PBEsol ΔSCF on r²SCAN+rVV10 geometries run on adsorbate-free Si(100) with buckled Si-Si dimers in a p(2×2) arrangement, surface Si atom (bonded to 3 Si, and to N of the adsorbate; 0.4 Å below the adsorbate-free surface's top heavy atom) beside intact adsorbed aniline, 0.85 nm⁻² coverage finished: Si 2p3/2 core ionization energy (relative to the vacuum level of the surface with no adsorbate, calibrated using one experimental peak) = 105.14 eV, Si 2p3/2 CLS relative to the substrate component = 0.79 eV
r²SCAN ΔSCF on r²SCAN+rVV10 geometries run on a-SiO₂ functionalized with OH at 4.1 groups/nm², Si atom (in C7H9O2Si; bonded to 2 O and C, and to O of the surface) of the adsorbed product of the step O-SiPh(OMe)2* + H2O → O-SiPh(OH)(OMe)* + MeOH (earlier: SiPh(OMe)3 binds at O-H and loses OMe as MeOH), 0.69 nm⁻² coverage (remark: its lab check passed, but had no case like this; one small patch, and a learned potential made the glass; the surface is metastable, as it has a lower form; the product may have lower forms) finished: Si 2p3/2 core ionization energy (relative to the vacuum level of the surface with no adsorbate, calibrated using one experimental peak) = 108.00 eV, Si 2p3/2 CLS relative to the substrate component = -0.86 eV, initial-state contribution to the Si 2p3/2 core-level shift relative to the substrate peak = -0.80 eV, final-state contribution to the Si 2p3/2 core-level shift relative to the substrate peak = -0.06 eV